Relaxed structures from a DFT study of Pd on Si's site at the 90° Shockley partial in Si (Fd-3m)

They can include metastable forms and reference structures, such as a clean host or a free molecule. Learned potentials proposed many of the starting structures, and made any amorphous part.

The defect in the dipole's cell (PdSi575, charge +2), relaxed in r2SCAN:
576
Lattice="18.8602 -18.9094 0.0129 21.0645 18.9094 -0.0214 0 0 15.3992" pbc="T T T"
Si 19.635 -16.148 0.012
Si 21.828 -15.349 0.017
Si 15.058 -13.002 0.011
Si 21.733 -12.988 0.013
Si 17.281 -12.207 0.013
Si 23.92 -12.16 0.012
Si 10.545 -9.872 0.016
Si 17.255 -9.839 0.012
Si 23.897 -9.815 0.011
Si 19.481 -9.054 0.012
Si 19.516 -6.691 0.016
Si 26.131 -6.693 0.009
Si 8.263 -5.886 0.009
Si 15.067 -5.899 0.007
Si 21.743 -5.901 0.013
Si 28.345 -5.93 0.03
Si 15.168 -3.531 0.009
Si 21.85 -3.541 0.02
Si 3.684 -2.759 0.015
Si 17.441 -2.757 0.01
Si 24.082 -2.75 0.017
Si 17.743 -0.405 0.019
Si 24.397 -0.402 -0.006
Si 1.081 0.396 0.015
Si 19.983 0.397 0.004
Si 20.262 2.749 0.013
Si 26.994 2.712 0.006
Si 33.993 2.695 0.004
Si 7.339 2.791 0.001
Si 13.744 2.895 0.019
Si 22.511 3.543 0.015
Si 36.208 3.541 -0.005
Si 15.953 3.606 0.009
Si 29.355 5.818 0.024
Si 16.015 5.943 0.007
Si 22.621 5.904 0.01
Si 31.6 6.635 -0.001
Si 18.227 6.71 0.004
Si 24.865 6.677 0.014
Si 24.896 9.046 0.005
Si 18.25 9.059 0.001
Si 20.459 9.848 -0.003
Si 27.133 9.823 0.012
Si 13.84 9.855 0.004
Si 13.811 12.198 0.021
Si 20.425 12.207 -0.011
Si 27.108 12.2 -0.001
Si 22.636 12.993 -0.009
Si 22.537 15.355 -0.016
Si 28.397 -3.589 0.052
Si 30.602 -2.832 0.141
Si 3.346 -0.399 0.073
Si 7.63 0.427 0.071
Si 29.31 3.418 0.051
Si 13.351 0.612 0.267
Si 31.119 -0.601 0.736
Si 11.136 0.616 1.258
Si 33.338 -0.603 1.67
Si 11.721 -3.427 1.808
Si 10.577 2.867 1.761
Si 16.312 -16.146 1.93
Si 18.518 -15.348 1.936
Si 18.413 -12.988 1.935
Si 25.02 -12.958 1.923
Si 13.889 -12.258 1.935
Si 20.623 -12.2 1.935
Si 13.888 -9.865 1.929
Si 20.592 -9.84 1.934
Si 27.185 -9.818 1.91
Si 16.127 -9.065 1.939
Si 29.405 -9.096 1.926
Si 9.431 -9.044 1.942
Si 22.801 -9.042 1.936
Si 29.403 -6.779 1.936
Si 16.163 -6.687 1.944
Si 22.831 -6.689 1.938
Si 9.437 -6.64 1.93
Si 18.409 -5.908 1.941
Si 25.046 -5.908 1.931
Si 11.687 -5.826 1.87
Si 25.136 -3.555 1.942
Si 4.837 -3.538 1.945
Si 18.516 -3.542 1.949
Si 33.751 -2.894 1.918
Si 20.765 -2.751 1.941
Si 14.057 -2.702 1.912
Si 21.028 -0.396 1.941
Si 27.577 -0.425 1.946
Si 23.285 0.399 1.91
Si 37.691 0.401 1.877
Si 23.61 2.748 1.94
Si 4.073 2.76 1.931
Si 16.967 2.757 1.941
Si 32.721 3.38 1.926
Si 19.193 3.544 1.94
Si 25.898 3.508 1.947
Si 6.228 3.607 1.905
Si 12.712 3.732 1.922
Si 32.714 5.796 1.919
Si 19.3 5.903 1.932
Si 25.983 5.88 1.939
Si 12.733 6.04 1.929
Si 14.947 6.748 1.926
Si 21.524 6.695 1.933
Si 8.341 6.768 1.864
Si 28.268 9.027 1.938
Si 14.949 9.079 1.926
Si 21.559 9.058 1.927
Si 17.155 9.848 1.923
Si 23.785 9.844 1.928
Si 17.117 12.193 1.914
Si 23.76 12.211 1.921
Si 19.312 12.991 1.912
Si 25.985 13.003 1.925
Si 19.208 15.345 1.898
Si 21.399 16.144 1.904
Si 21.069 18.503 1.902
Si 31.596 -6.009 2.004
Si 27.351 -2.784 1.968
Si 7.061 -2.709 1.955
Si 14.531 -0.373 2.014
Si 4.478 0.412 1.994
Si 16.75 0.401 1.968
Si 30.369 2.646 2.036
Si 28.248 6.629 1.962
Si 31.578 -3.687 2.061
Si 6.79 -0.342 2.105
Si 29.77 0.35 2.351
Si 11.236 -0.342 3.466
Si 34.289 0.346 3.651
Si 9.469 3.682 3.696
Si 26.087 -9.07 3.841
Si 12.774 -9.033 3.846
Si 12.791 -6.633 3.826
Si 10.662 -2.65 3.756
Si 36.585 -0.413 3.766
Si 1.095 0.403 3.83
Si 26.505 0.373 3.838
Si 33.986 2.707 3.819
Si 13.684 2.785 3.831
Si 36.209 3.535 3.828
Si 9.447 6.007 3.766
Si 18.239 9.039 3.846
Si 20.448 9.837 3.85
Si 20.416 12.197 3.84
Si 27.151 12.248 3.848
Si 22.626 12.984 3.842
Si 22.519 15.345 3.831
Si 18.116 16.147 3.824
Si 19.639 -16.145 3.862
Si 21.831 -15.345 3.866
Si 15.06 -13.008 3.854
Si 21.727 -12.991 3.861
Si 17.283 -12.213 3.859
Si 23.922 -12.196 3.857
Si 10.546 -9.872 3.863
Si 17.258 -9.846 3.859
Si 23.885 -9.85 3.858
Si 19.483 -9.06 3.859
Si 19.518 -6.697 3.861
Si 26.09 -6.741 3.855
Si 28.306 -6.04 3.853
Si 15.052 -5.871 3.866
Si 21.741 -5.904 3.861
Si 8.325 -5.806 3.864
Si 28.326 -3.733 3.867
Si 34.824 -3.612 3.863
Si 15.126 -3.494 3.875
Si 21.847 -3.546 3.863
Si 8.313 -3.391 3.854
Si 3.66 -2.768 3.858
Si 24.071 -2.756 3.861
Si 17.418 -2.743 3.874
Si 3.329 -0.407 3.861
Si 17.717 -0.391 3.937
Si 24.289 -0.4 3.857
Si 13.434 0.426 3.907
Si 19.983 0.398 3.896
Si 26.982 2.703 3.897
Si 20.269 2.752 3.868
Si 7.293 2.892 3.857
Si 22.518 3.544 3.864
Si 15.9 3.557 3.859
Si 29.353 5.826 3.918
Si 15.991 5.912 3.855
Si 22.629 5.909 3.859
Si 31.606 6.634 3.853
Si 18.209 6.687 3.854
Si 24.874 6.69 3.859
Si 11.642 6.771 3.853
Si 11.639 9.09 3.858
Si 24.912 9.065 3.852
Si 13.86 9.811 3.865
Si 27.154 9.854 3.859
Si 13.849 12.13 3.886
Si 16.027 12.954 3.85
Si 30.463 -2.872 3.992
Si 29.318 3.432 3.981
Si 7.701 0.601 4.122
Si 29.893 -0.63 4.522
Si 9.905 0.605 5.125
Si 27.7 -0.615 5.57
Si 10.444 2.851 5.63
Si 11.711 -3.436 5.742
Si 33.447 -0.428 5.666
Si 37.709 0.4 5.689
Si 8.354 6.747 5.716
Si 21.107 18.512 5.734
Si 16.297 -16.152 5.778
Si 18.507 -15.356 5.787
Si 18.407 -12.995 5.787
Si 25.018 -12.945 5.797
Si 13.938 -12.205 5.78
Si 20.617 -12.208 5.788
Si 13.913 -9.83 5.77
Si 20.582 -9.849 5.788
Si 27.191 -9.829 5.762
Si 9.43 -9.05 5.79
Si 22.791 -9.06 5.782
Si 29.399 -9.066 5.791
Si 16.147 -9.048 5.782
Si 16.179 -6.68 5.781
Si 22.814 -6.711 5.788
Si 29.399 -6.745 5.798
Si 9.435 -6.649 5.786
Si 31.61 -6.016 5.814
Si 18.422 -5.905 5.785
Si 25.025 -5.943 5.78
Si 11.682 -5.834 5.765
Si 31.589 -3.7 5.843
Si 4.819 -3.551 5.777
Si 25.088 -3.606 5.789
Si 18.531 -3.544 5.788
Si 27.297 -2.899 5.774
Si 33.71 -2.795 5.758
Si 7.03 -2.709 5.77
Si 14.018 -2.696 5.824
Si 20.78 -2.75 5.79
Si 21.067 -0.398 5.811
Si 4.311 0.405 5.818
Si 23.304 0.404 5.803
Si 4.073 2.772 5.781
Si 16.952 2.754 5.791
Si 23.603 2.756 5.797
Si 19.187 3.538 5.788
Si 25.876 3.528 5.801
Si 32.861 3.511 5.778
Si 6.235 3.628 5.8
Si 12.657 3.585 5.758
Si 12.701 5.93 5.766
Si 19.296 5.9 5.783
Si 25.975 5.895 5.792
Si 32.783 5.883 5.772
Si 14.915 6.696 5.783
Si 21.523 6.688 5.783
Si 28.232 6.655 5.82
Si 14.938 9.035 5.792
Si 28.261 9.044 5.793
Si 21.557 9.052 5.776
Si 17.148 9.814 5.772
Si 23.783 9.835 5.777
Si 17.126 12.157 5.762
Si 23.753 12.203 5.768
Si 19.313 12.987 5.763
Si 25.976 12.992 5.769
Si 19.22 15.347 5.752
Si 21.411 16.147 5.759
Si 6.522 -0.375 5.882
Si 16.591 0.408 5.861
Si 30.639 2.683 5.877
Si 14.268 -0.334 5.956
Si 31.269 0.381 6.08
Si 9.812 -0.375 7.312
Si 10.41 -2.682 7.598
Si 36.734 -0.407 7.642
Si 26.792 0.331 7.587
Si 34.53 0.376 7.567
Si 9.464 3.677 7.589
Si 9.438 6 7.645
Si 19.633 -16.148 7.715
Si 21.827 -15.349 7.718
Si 15.068 -12.995 7.711
Si 21.732 -12.988 7.714
Si 17.289 -12.202 7.715
Si 23.92 -12.161 7.713
Si 10.549 -9.868 7.716
Si 17.259 -9.834 7.713
Si 23.896 -9.816 7.711
Si 12.784 -9.055 7.698
Si 19.484 -9.051 7.713
Si 26.105 -9.036 7.687
Si 12.814 -6.669 7.676
Si 19.519 -6.687 7.716
Si 26.129 -6.695 7.703
Si 8.262 -5.886 7.71
Si 15.069 -5.897 7.709
Si 21.746 -5.899 7.714
Si 28.343 -5.932 7.717
Si 28.391 -3.59 7.724
Si 34.816 -3.632 7.658
Si 8.185 -3.512 7.698
Si 15.17 -3.53 7.711
Si 21.855 -3.536 7.719
Si 3.684 -2.758 7.718
Si 17.444 -2.754 7.714
Si 24.088 -2.748 7.71
Si 17.751 -0.404 7.73
Si 24.469 -0.407 7.668
Si 1.077 0.396 7.727
Si 19.996 0.395 7.723
Si 20.265 2.749 7.718
Si 27.034 2.69 7.685
Si 34.017 2.706 7.702
Si 7.337 2.791 7.702
Si 13.743 2.894 7.721
Si 22.514 3.54 7.722
Si 36.226 3.55 7.696
Si 15.951 3.608 7.713
Si 29.37 5.808 7.73
Si 16.014 5.944 7.712
Si 22.622 5.902 7.714
Si 31.61 6.639 7.698
Si 11.644 6.747 7.685
Si 18.226 6.711 7.707
Si 24.866 6.676 7.718
Si 24.896 9.046 7.708
Si 11.641 9.071 7.693
Si 18.25 9.059 7.704
Si 13.851 9.827 7.716
Si 20.458 9.85 7.7
Si 27.131 9.827 7.716
Si 13.832 12.159 7.736
Si 20.425 12.209 7.692
Si 27.106 12.203 7.701
Si 16.028 12.942 7.674
Si 22.636 12.996 7.694
Si 22.537 15.357 7.689
Si 18.113 16.137 7.671
Si 30.616 -2.886 7.792
Si 3.343 -0.398 7.78
Si 7.627 0.427 7.771
Si 29.35 3.399 7.758
Si 13.348 0.612 7.969
Si 31.195 -0.646 8.198
Si 11.133 0.615 8.958
Si 33.348 -0.611 9.312
Si 11.72 -3.427 9.508
Si 10.576 2.867 9.462
Si 16.313 -16.147 9.638
Si 18.519 -15.347 9.641
Si 18.415 -12.987 9.638
Si 25.022 -12.955 9.625
Si 13.893 -12.259 9.635
Si 20.625 -12.198 9.637
Si 13.89 -9.865 9.629
Si 20.594 -9.838 9.636
Si 27.186 -9.81 9.611
Si 16.129 -9.064 9.64
Si 29.403 -9.079 9.629
Si 9.432 -9.045 9.643
Si 22.804 -9.039 9.637
Si 29.4 -6.754 9.637
Si 16.167 -6.686 9.644
Si 22.837 -6.686 9.638
Si 9.437 -6.64 9.63
Si 18.413 -5.906 9.642
Si 25.052 -5.903 9.628
Si 11.688 -5.827 9.57
Si 25.143 -3.552 9.635
Si 4.835 -3.536 9.647
Si 33.759 -2.895 9.596
Si 27.356 -2.783 9.646
Si 14.057 -2.702 9.613
Si 20.778 -2.749 9.645
Si 21.082 -0.398 9.645
Si 27.679 -0.446 9.62
Si 23.372 0.385 9.614
Si 37.689 0.401 9.611
Si 23.634 2.74 9.636
Si 4.073 2.762 9.633
Si 16.967 2.757 9.643
Si 32.736 3.377 9.622
Si 19.193 3.545 9.641
Si 25.925 3.485 9.634
Si 6.228 3.61 9.606
Si 12.71 3.732 9.624
Si 32.719 5.795 9.617
Si 19.299 5.903 9.634
Si 25.994 5.864 9.632
Si 12.732 6.039 9.633
Si 14.947 6.745 9.636
Si 21.523 6.696 9.634
Si 8.341 6.774 9.565
Si 28.27 9.024 9.637
Si 14.951 9.075 9.643
Si 21.559 9.059 9.628
Si 23.784 9.845 9.629
Si 17.154 9.85 9.625
Si 17.117 12.195 9.618
Si 23.759 12.212 9.622
Si 19.312 12.991 9.616
Si 25.984 13.005 9.626
Si 19.208 15.345 9.604
Si 21.398 16.145 9.61
Si 21.068 18.505 9.623
Si 31.599 -6.005 9.694
Si 31.582 -3.68 9.744
Si 18.525 -3.539 9.651
Si 7.061 -2.708 9.656
Si 14.529 -0.374 9.715
Si 4.477 0.413 9.698
Si 16.747 0.401 9.671
Si 30.416 2.573 9.738
Si 28.255 6.623 9.659
Si 6.79 -0.341 9.807
Si 29.935 0.206 9.887
Si 11.234 -0.343 11.165
Si 34.192 0.319 11.368
Si 9.469 3.686 11.397
Si 12.774 -9.036 11.546
Si 26.101 -9.039 11.541
Si 12.792 -6.635 11.526
Si 10.661 -2.651 11.455
Si 36.526 -0.418 11.478
Si 1.097 0.405 11.542
Si 33.969 2.69 11.525
Si 13.684 2.783 11.53
Si 36.196 3.524 11.532
Si 9.447 6.011 11.466
Si 31.607 6.629 11.55
Si 18.238 9.042 11.548
Si 24.914 9.059 11.548
Si 20.415 12.198 11.542
Si 27.151 12.248 11.545
Si 16.019 12.962 11.55
Si 22.625 12.985 11.543
Si 22.518 15.344 11.535
Si 18.104 16.15 11.525
Si 19.642 -16.142 11.565
Si 21.833 -15.339 11.568
Si 15.052 -13.018 11.556
Si 21.733 -12.983 11.562
Si 17.278 -12.217 11.56
Si 23.929 -12.182 11.558
Si 10.548 -9.876 11.562
Si 17.257 -9.849 11.56
Si 23.899 -9.832 11.558
Si 19.483 -9.06 11.56
Si 19.523 -6.696 11.562
Si 26.117 -6.701 11.555
Si 28.333 -5.963 11.555
Si 15.052 -5.872 11.566
Si 21.749 -5.9 11.562
Si 8.325 -5.807 11.564
Si 28.378 -3.629 11.568
Si 34.811 -3.606 11.558
Si 15.128 -3.495 11.574
Si 21.865 -3.542 11.566
Si 8.313 -3.391 11.554
Si 3.658 -2.767 11.561
Si 24.098 -2.754 11.567
Si 17.421 -2.743 11.573
Si 30.507 -2.698 11.599
Si 3.33 -0.406 11.567
Si 17.726 -0.393 11.63
Si 24.393 -0.407 11.575
Si 13.43 0.425 11.606
Si 19.998 0.395 11.584
Si 26.664 0.35 11.582
Si 20.276 2.749 11.563
Si 27.006 2.699 11.595
Si 7.294 2.894 11.557
Si 22.526 3.539 11.555
Si 15.899 3.556 11.56
Si 29.364 5.807 11.604
Si 15.991 5.91 11.56
Si 22.633 5.905 11.554
Si 18.208 6.689 11.555
Si 24.879 6.682 11.55
Si 11.641 6.779 11.552
Si 11.636 9.099 11.558
Si 13.852 9.833 11.572
Si 20.448 9.838 11.551
Si 27.155 9.854 11.555
Si 13.833 12.161 11.595
Si 29.331 3.404 11.66
Si 7.703 0.603 11.822
Pd 29.737 -0.5 12.154
Si 9.907 0.606 12.825
Si 10.445 2.852 13.329
Si 11.71 -3.438 13.44
Si 33.273 -0.462 13.38
Si 37.678 0.393 13.388
Si 8.356 6.756 13.414
Si 21.088 18.511 13.434
Si 16.289 -16.156 13.479
Si 18.502 -15.358 13.487
Si 18.405 -12.996 13.487
Si 25.021 -12.939 13.496
Si 13.919 -12.226 13.481
Si 20.617 -12.206 13.487
Si 13.903 -9.845 13.47
Si 20.586 -9.846 13.487
Si 27.194 -9.817 13.461
Si 9.43 -9.053 13.488
Si 16.14 -9.057 13.482
Si 22.796 -9.052 13.482
Si 29.399 -9.047 13.488
Si 9.435 -6.651 13.485
Si 16.176 -6.686 13.48
Si 22.825 -6.702 13.489
Si 29.393 -6.721 13.496
Si 18.42 -5.908 13.484
Si 25.038 -5.925 13.484
Si 31.578 -5.931 13.502
Si 11.681 -5.835 13.464
Si 4.821 -3.553 13.477
Si 25.118 -3.586 13.501
Si 31.543 -3.58 13.523
Si 18.533 -3.547 13.486
Si 20.784 -2.751 13.487
Si 27.33 -2.849 13.506
Si 33.704 -2.793 13.465
Si 7.032 -2.71 13.469
Si 14.018 -2.697 13.521
Si 27.754 -0.559 13.489
Si 21.075 -0.399 13.497
Si 4.319 0.408 13.517
Si 23.318 0.402 13.484
Si 4.077 2.774 13.48
Si 16.954 2.75 13.488
Si 23.605 2.754 13.491
Si 19.189 3.537 13.482
Si 25.877 3.526 13.492
Si 32.82 3.467 13.48
Si 6.237 3.632 13.5
Si 12.658 3.586 13.456
Si 12.701 5.932 13.463
Si 19.298 5.899 13.48
Si 25.975 5.892 13.486
Si 32.758 5.853 13.473
Si 14.913 6.702 13.482
Si 21.525 6.687 13.478
Si 28.234 6.651 13.504
Si 14.933 9.045 13.492
Si 28.262 9.039 13.485
Si 21.559 9.051 13.473
Si 17.144 9.82 13.472
Si 23.785 9.832 13.473
Si 17.119 12.164 13.462
Si 23.755 12.2 13.465
Si 19.307 12.989 13.464
Si 25.978 12.99 13.468
Si 19.21 15.349 13.452
Si 21.403 16.147 13.459
Si 6.528 -0.375 13.581
Si 16.589 0.406 13.551
Si 30.576 2.625 13.579
Si 14.266 -0.335 13.651
Si 31.031 0.276 13.929
Si 9.814 -0.375 15.011
Si 10.411 -2.683 15.297
Si 36.673 -0.411 15.327
Si 34.44 0.356 15.253
Si 9.466 3.678 15.287
Si 9.44 6.002 15.341
Si 12.78 -9.058 15.396
Si 26.106 -9.034 15.388
Si 12.812 -6.671 15.375
Si 34.8 -3.629 15.37
Si 8.187 -3.513 15.397
Si 26.681 0.365 15.359
Si 11.645 6.749 15.38
Si 11.64 9.073 15.385
Si 16.019 12.947 15.376
Si 18.098 16.139 15.371
